Formula & Space group & Functional & Remark & Result \\
\hline
Zr2TiN & P63/mmc & HSE06 hybrid DFT & doubtful: it includes the strain energy of another functional's geometry & formation energy -0.9 eV/atom \\
ZnY$_2$GeN$_4$ & #42 & DFT (PBEsol) & - & volume 15 Å³/atom \\